1. GaAlAg<sub>2</sub>As<sub>2</sub>I<sub>2</sub> (C2, monoclinic), (100) surface plane, 15.3 Å thick: HSE06@PBE E<sub>vac</sub> − E<sub>CBM</sub> 4.10 eV
2. MnAu2 (I4/mmm), neutral Au-on-Mn antisite, 27-atom cell, Mn-rich: GGA-PBE formation energy 0.97 eV
3. ZnHgSeSO<sub>8</sub> (Pm, monoclinic): rSCAN calculated band gap 2.37 eV
4. SnZnCdO<sub>4</sub> (Pmma, orthorhombic): HSE calculated band gap 2.04 eV